Calculated properties

silinaite (NaLiSi2O5·2H2O); r2SCAN meta-GGA; sodium electric field gradient (V_zz): 1.16 ×10²¹ V/m²; asymmetry parameter η of the Na EFG tensor: 0.87; magnitude of C_Q(Na): 2.92 MHz; highest pure quadrupole resonance frequency of sodium: 1.64 MHz; lithium electric field gradient (V_zz): -0.034 ×10²¹ V/m²; asymmetry parameter η of the Li EFG tensor: 0.44
HfRh2Pd in #123; r2SCAN meta-GGA; bare Drude plasma energy: 5.44 eV; minimum unscreened ħω_p over polarizations: 5.23 eV; lowest plasmon energy: 10.06 eV; solar energy absorption of an opaque layer: 42 %; visible light transmission (VLT) through a 10 nm film: 26 %; bandwidth of hyperbolic dispersion: 0.00 eV